Simulation summary

Si dangling bond (backed by two Si and one Ge) with N in place of the Si near the interface of HfO2/SiO2 on Si0.75Ge0.25(001) strained to Si, 0.5 Å into Si₀.₇₅Ge₀.₂₅ from interface 1 (top (001) face of Si₀.₇₅Ge₀.₂₅, in contact with SiO₂) by HSE (remark: one site in one model; shallow levels aren't counted) → defect charge q stable over the whole Si₀.₇₅Ge₀.₂₅ bandgap 0.00 e